DFT results

tetragonal Ba2FeF6 (space group I4/mmm), spins alternating (110) planes
functional: HSE06
maximum site-projected spin moment: 3.691 μB
experiment: Ba2FeF6 (I4/mmm): ordered moment 3.46 μB (for Fe, 4.2 K)

Ti3Au2In (space group P4/mmm), at 16 GPa
functional: PBEsol
remark: doubtful
maximum site-projected spin moment: 0.000 μB